r2SCAN predicts that monoclinic AuCa₃ (space group #11) has a real part of the relative permittivity at 633 nm of -9.6 and an ε_2 at 633 nm of 8.2. r2SCAN gives LaAu6 (space group C2/c) a nearest-neighbour spacing d(Au–Au) of 2.76 Å and a NN La–Au separation of 3.18 Å. r²SCAN+rVV10 predicts that trigonal Pt₂PaCsSb₂ (space group #164) has a zz component of the Cs electric-field-gradient tensor in its principal axis system of -9.24 ×10²¹ V/m², a quadrupole asymmetry parameter for cesium of 0.00, a size of the Cs NMR quadrupolar coupling C_Q of 0.767 MHz, a highest Cs NQR frequency of 0.164 MHz, a zz component of the Sb electric-field-gradient tensor in its principal axis system of -11.5 ×10²¹ V/m² and a quadrupole asymmetry parameter for antimony of 0.00. r2SCAN gives hexagonal Al₃Cu₂IrY₃ (space group #189) an elastic tensor component C11 of 130 GPa, an elastic tensor component C12 of 66.2 GPa, an elastic tensor component C13 of 80.4 GPa, an elastic tensor component C33 of 129 GPa and an elastic tensor component C44 of 47.4 GPa. r2SCAN gives hexagonal In₃ZnY₃Ge₂ (space group #189) a formation energy of -0.6 eV atom⁻¹. r²SCAN+U gives columbite-type Nb₂NiO₆ an energy separation between the spin-up and spin-down valence band maxima of 0.29 eV and an opposite-spin conduction band edge above the CBM of 0.37 eV. r2SCAN gives orthorhombic AuYLa (space group #38) a NN Y–Au separation of 2.81 Å and a NN La–Au separation of 3.06 Å. r2SCAN gives Ta5Ru (space group P4/mmm) a plasma frequency ω_p of 5.97 eV, a root-mean-square Fermi velocity of 5.77 ×10⁵ m/s, an electrical resistivity times electron MFP of 8.55 ×10⁻¹⁶ Ω m², a smallest principal plasma frequency of 4.02 eV, a maximum Drude plasma frequency of 6.74 eV and a resistivity scaling figure of merit ρλ for the best axis of 6.58 ×10⁻¹⁶ Ω m². r2SCAN predicts that orthorhombic Ru₃Pr₂Ge₅ (space group #72) (remark: 4f levels left out) has a calculated band gap E_g of 0.0 eV. r2SCAN gives monoclinic Sn₂AuBa₂ (space group #12) a real part of the relative permittivity at 633 nm of 5.6 and an ε_2 at 633 nm of 15. r²SCAN+rVV10 predicts that monoclinic C₁₈H₁₆N₂ (space group #14) has a V/N of 9 A^3/atom. r2SCAN gives tetragonal Al₄Pd₃La₂Ge (space group #115) a reflectance at 450 nm of 54 %, a reflectance at 550 nm of 56 %, a reflectance at 633 nm of 56 % and a reflectance at 650 nm of 56 %. r2SCAN predicts that Li4CuPu3Se8 (space group C2/m) has a Bader volume averaged over Li sites of 4.1 Å³, a Bader volume averaged over Cu sites of 13.8 Å³, a Bader volume averaged over Pu sites of 20.5 Å³ and a Bader volume averaged over Se sites of 34.5 Å³. r2SCAN gives orthorhombic CrW₃B₃ (space group #63) a 5d-projected electron count per W site in the occupied bands of 4.9, a tungsten 5d band centre (filled states only, Fermi level at zero) of -4.05 eV, a 3d-projected electron count per Cr site in the occupied bands of 5.2, a chromium 3d band centre (filled states only, Fermi level at zero) of -2.68 eV, a 2p-projected electron count per B site in the occupied bands of 2.6 and a boron 2p band centre (filled states only, Fermi level at zero) of -5.51 eV. r2SCAN gives monoclinic Zn₃Mg₃As₄ (space group #8) a 3d-projected electron count per Zn site in the occupied bands of 10, a normalized first moment of the occupied Zn 3d projected density of states about the VBM of -7.21 eV, a 4s-projected electron count per As site in the occupied bands of 1.8, a normalized first moment of the occupied As 4s projected density of states about the VBM of -10.89 eV, a 4p-projected electron count per As site in the occupied bands of 4.9 and a normalized first moment of the occupied As 4p projected density of states about the VBM of -2.56 eV. r2SCAN predicts that monoclinic Y₆CSe₂S₃ (space group #12) has a ρ × λ (worst axis) of 68.1 ×10⁻¹⁶ Ω m².